DFT results

According to hybrid DFT (HSE06), CuZnPdO4 [Imma] has a calculated direct gap Eg^dir of 2.15 eV.